Simulation summary

MACE-MPA-0 (machine-learned potential) gives neutral v_Hf in NbZrHf₂O₈ [Amm2, no. 38] (pure-element reservoirs, 24-atom supercell) an E_f of 10.64 eV.
DFT (LDA) gives neutral v_P in Mg₄P₂Se [P4/mmm, no. 123] (pure-element reservoirs, 28-atom supercell) an E_f of 0.31 eV.
DFT-PBEsol predicts that neutral Oᵢ in C15 Cu₂Mg (24-atom supercell, Mg-rich conditions) (remark: doubtful: it includes the strain energy of another functional's geometry) has an E_f of -2.11 eV.
PBE+D3(BJ) predicts that neutral v_Te (site 1 of 2) in Ga₄Te₂SeS [P3m1, no. 156] (pure-element reservoirs, 32-atom supercell) has an E_f of 2.09 eV.
PET-MAD-S 1.6+D3(BJ) (machine-learned potential) gives neutral v_Ti in TiS₃ [P2₁/m, no. 11] (Ti-rich chemical potentials, 32 atoms per supercell, biaxial ε∥ = -1% in (001)) an E_f of 7.04 eV.
DFT (r2SCAN) gives neutral v_As (site 2 of 3) in Al₂AsSb [P3m1, no. 156] (pure-element reservoirs, 48-atom supercell) (remark: doubtful: it includes the strain energy of another functional's geometry) an E_f of 4.06 eV.
AM05 predicts that neutral v_Ta in CrMo₂TaN₄ [P-6m2, no. 187] (pure-element reservoirs, 32-atom supercell) (remark: doubtful: it includes the strain energy of another functional's geometry) has an E_f of 3.40 eV.
PBEsol+D3(BJ) gives neutral v_Sb (next to 1 Se and 5 Te) in a sheet of Sb₄SeTe₅ (pure-element reservoirs, 20-atom supercell) (remark: doubtful) an E_f of 1.85 eV.
DFT-PBE gives neutral C_B (next to 5 B and 1 C) in B₁₃C₂ [R-3m, no. 166] (30-atom supercell, C-rich conditions) an E_f of 0.04 eV.
PET-OMat-S (machine-learned potential) gives neutral v_Cd in ZnCdS₂ [R3m, no. 160] (pure-element reservoirs, 28-atom supercell) an E_f of 3.70 eV.
LAK predicts that neutral Ge_Si (next to 1 Ge and 3 Sn) in Si₄Ge₃Sn [P3m1, no. 156] (pure-element reservoirs, 32-atom supercell) (remark: doubtful: it includes the strain energy of another functional's geometry) has an E_f of -0.01 eV.
DFT (LDA) predicts that neutral v_Al (site 3 of 3) in AlGaN₂ [Cm, no. 8] (pure-element reservoirs, 24-atom supercell) (remark: doubtful: it includes the strain energy of another functional's geometry) has an E_f of 10.06 eV.
DFT-PBE predicts that neutral v_Al (next to 11 Al and 1 Ni) in Al₇Ni [P-1, no. 2] (32-atom supercell, Al-rich conditions) (remark: doubtful: it includes the strain energy of another functional's geometry) has an E_f of 0.46 eV.
DFT-PBEsol gives neutral v_P (site 1 of 5) in GaIn₄P₅ [Cm, no. 8] (pure-element reservoirs, 30-atom supercell) (remark: doubtful) an E_f of 2.24 eV.
DFT (r2SCAN) gives neutral Ga_Al in GaAl₂Li₃O₆ [C2/m, no. 12] (pure-element reservoirs, 48-atom supercell) an E_f of 3.21 eV.
rSCAN predicts that neutral As_Ga in Ga₄As₃P [P-43m, no. 215] (pure-element reservoirs, 32-atom supercell) (remark: doubtful: it includes the strain energy of another functional's geometry) has an E_f of 2.61 eV.
rev-vdW-DF2 predicts that a neutral Sn vacancy in SnSb2Te4 [R-3m] (28-atom cell, from the pure elements) has an E_f of 1.14 eV.
DFT-PBEsol predicts that a neutral O vacancy (next to 3 Ga and 1 Mg) in MgCdGa4O8 [F-43m] (28-atom cell, from the pure elements) has an E_f of 5.47 eV.
PET-OMat-S+D3(BJ) (machine-learned potential) predicts that neutral v_Zn (site 2 of 3) in Zn₃Mg₃Se₅O [R3, no. 146] (pure-element reservoirs, 24-atom supercell) has an E_f of 3.09 eV.
DFT (r2SCAN) gives a neutral As vacancy in a sheet of TaAsBr (36-atom cell, from the pure elements) (remark: doubtful: it includes the strain energy of another functional's geometry) an E_f of 1.31 eV.
DFT-PBEsol gives a neutral O vacancy (next to 2 Mg and 4 Zn) in MgZn3O4 [Pm-3m] (32-atom cell, from the pure elements) an E_f of 4.80 eV.
WC gives neutral Tiᵢ in Ti₄CaP₆O₂₄ [R-3, no. 148] (pure-element reservoirs, 35-atom supercell) (remark: doubtful: it includes the strain energy of another functional's geometry) an E_f of -0.39 eV.
DFT-PBE gives neutral La_Ga in Al₂GaLa₂As [Imm2, no. 44] (pure-element reservoirs, 30-atom supercell) (remark: doubtful: it includes the strain energy of another functional's geometry) an E_f of 4.10 eV.
MACE-MPA-0 (machine-learned potential) gives neutral v_O (site 2 of 3) in Ti₂LaKO₆ [P4/mmm, no. 123] (pure-element reservoirs, 40-atom supercell) an E_f of 4.61 eV.
DFT-PBEsol predicts that a neutral Nb vacancy in NbCo2 [Fd-3m] (24-atom cell, Co-rich) has an E_f of 1.90 eV.
revTPSS predicts that neutral v_O (site 1 of 3) in YLaO₃ [Cm, no. 8] ((10-10) biaxial strain ε = +4.5%, 30-atom cell, relative to the pure elements) (remark: doubtful: it includes the strain energy of another functional's geometry) has an E_f of 6.37 eV.
SCAN predicts that neutral v_O in LiInO [P4/mmm, no. 123] (-1.5% biaxial strain in the (001) plane of the ordered structure, 24-atom supercell, referenced to the pure elements) has an E_f of 2.01 eV.
DFT-PBEsol predicts that neutral Agᵢ in 4H-Ag (pure-element reservoirs, 36-atom supercell) (remark: doubtful) has an E_f of 3.96 eV.
DFT (r2SCAN) gives neutral Ti_Ta in Ru₂TaTi [P4/mmm, no. 123] (pure-element reservoirs, 32-atom supercell) (remark: doubtful: it includes the strain energy of another functional's geometry) an E_f of -1.10 eV.
MACE-MPA-0 (machine-learned potential) gives neutral v_Si (site 2 of 2) in alpha-Si₃N₄ (28-atom supercell, Si-rich conditions) an E_f of 11.50 eV.
SevenNet-l3i5+D3(BJ) (machine-learned potential) predicts that neutral Oᵢ in GaAlCu₂O₄ [P-3m1, no. 164] (pure-element reservoirs, 32-atom supercell) has an E_f of 0.60 eV.
PET-OMat-S+D3(BJ) (machine-learned potential) predicts that neutral S_Se (site 1 of 2) in WSeS [C2/m, no. 12] (pure-element reservoirs, 24-atom supercell) has an E_f of -0.56 eV.